Simulation summary

Compound  Symmetry  Case  Method  Remark  Result
Rb6Na4Cu2BiSb3  R-3m  (02-21) slab  r2SCAN+rVV10  -  semilocal ionisation energy 1.78 eV; semilocal electron affinity 0.65 eV
KNaGa2Ti4O12  C2/c  -  r2SCAN+rVV10  -  density 3.85 g/cm³; energy above competing phases 44 meV/atom; cohesive energy 5.96 eV/atom
Sr7GdMn8Se8O48  P1  -  r2SCAN+U  the magnetic order is undecided  net moment 0.19 μB/atom
RaTi3Bi5  P6/mmm  -  r2SCAN+rVV10  -  energy of formation -0.47 eV/atom
Na2Ba3Ca5B6N12  P2/m  -  DFT-r2SCAN  -  density 3.61 g/cm³; cohesive energy 5.30 eV/atom
C14 HfAl2  -  -  DFT-r2SCAN  -  net moment 0.00 μB/atom
MnIrGa2  I4/mmm  (114) slab  DFT-r2SCAN  -  work function 4.22 eV
double perovskite La2MgGeO6  -  -  DFT-r2SCAN  -  energy of formation -3.13 eV/atom